Simulation summary

When a surface O atom (bonded to H and 3 Hf; 1.6 Å below the adsorbate-free surface's top heavy atom) beside the adsorbed product of the step O-H* + Ta(NMe2)5 → O-Ta(NMe2)4* + HNMe2 on amorphous HfO2 surface with OH at an areal density of 6.7 nm⁻² (surface coverage 0.84 nm⁻²) is calculated with HSE06 ΔSCF on r2SCAN+rVV10 geometries (remark: its lab check passed, but had no case like this; one small patch, and a learned potential made the glass; the product may have lower forms), the O 1s core ionization energy (relative to the vacuum level of the surface with no adsorbate, calibrated using one experimental peak) is 536.96 eV and the ΔBE(O 1s) vs. the substrate peak is 2.61 eV. We ran r2SCAN+rVV10 on the band of the C-C stretch of CH3 bonded to C (mixed with the rock of CH3 bonded to C; antisymmetric N-C stretch of CH2 bonded to C and N; the 3rd highest in wavenumber of 3 such; one mode per cell) at the reacting site after the step O-H* + SiMe3(NEt2) → O-SiMe2(NEt2)* + CH4 on OH-terminated α-cristobalite SiO2(101) with 4.9 single Si-OH groups per nm² (simulation cell of 1.6 nm²) (remark: such values missed their lab check in r2SCAN+rVV10; the product may have lower forms) and found that its band position (harmonic approximation) is 916 1/cm and its harmonic frequency of the deuterated isotopologue (D replacing H) is 745 1/cm.